Simulation summary

alpha-quartz SiO₂, complex formed by C replacing Si and a K interstitial defect (C_Si–Kᵢ), in its lowest form at each charge by r²SCAN (remark: the supercell may bias an open shell's anisotropy; not checked against measurements) -> lowest eigenvalue of the elastic dipole tensor in charge state 0 (positive for lattice expansion) -3.4 eV, P_2 (q = 0), elastic dipole tensor eigenvalue with P_1 ≤ P_2 ≤ P_3 (positive for expansion) 8.4 eV, P_1 in the 0 charge state (elastic dipole principal values ordered P_1 ≥ P_2 ≥ P_3, positive for dilatation of the crystal) 16.6 eV